Calculated properties

Crystal; Space group; Method; Shear modulus [GPa]; Young's modulus [GPa]
TaVC; #156; r²SCAN; 126; 323
Ruddlesden–Popper antiperovskite Li7O2Br3; -; r²SCAN; 28; 68
CrMnSi2; P21; r²SCAN; 130; 320
ordered ZnTe0.2Se0.8; #119; r²SCAN+rVV10; 29; 74.8
Mn4Fe2Ga3; #12; r²SCAN; 56; 144
Li4BaSb2; #166; r²SCAN+rVV10; 26; 60
nickel sulphate; #63; r²SCAN+U; 59; 146
LaPt2; #65; r²SCAN; 14; 42
DyPtAl; #62; r²SCAN; 40; 107
Sc6As5Te; #12; r²SCAN; 60; 147
RbHgAs; #194; r²SCAN+rVV10; 19; 47
Co3Sn7; #229; r²SCAN; 47; 124